{"compound": "ordered Si0.5Ge2.5N4", "space_group": "R-3m", "method": "rSCAN", "computed bandgap [eV]": 2.53}
{"compound": "(100) LaSi2NbO8 surface", "space_group": "I-4m2", "system": "6.9 Å film", "method": "HSE06@PBE", "computed bandgap [eV]": 4.54}
{"compound": "Ba2SnO4 (dibarium stannate)", "space_group": "I4/mmm", "system": "(001)-oriented surface, 20.2 Å film", "method": "WC", "computed bandgap [eV]": 2.40}
{"compound": "Be4TeSe3", "space_group": "P-43m", "method": "DFT-PBEsol", "computed bandgap [eV]": 1.86}